Calculated properties

Bi2Al4O9 (Pbam) by DFT-r2SCAN → magnetization M 0.0 Bohr magnetons per atom
Al₂BiSbO₆ (P6₃, no. 173) by r²SCAN+rVV10 → magnetization M 0.0 Bohr magnetons per atom
CuLi₂Sb (P6₃/mmc, no. 194) by r²SCAN+rVV10 → magnetization M 0.0 Bohr magnetons per atom
ZnGeN₂ (I4̄2d, no. 122) by HSEsol → magnetization M 0.0 Bohr magnetons per atom
Be₂NaRbF₆ (C2/c, no. 15) by DFT-PBEsol → magnetization M 0.0 Bohr magnetons per atom
Ga₂Rh₃Co₃B (P6̄2m, no. 189) by DFT-r2SCAN → magnetization M 0.6 Bohr magnetons per atom
LaBC5 (C2221) by DFT-r2SCAN → magnetization M 0.0 Bohr magnetons per atom
Cs₂SeBr₆ (Fm3̄m, no. 225) by rev-vdW-DF2 → magnetization M 0.0 Bohr magnetons per atom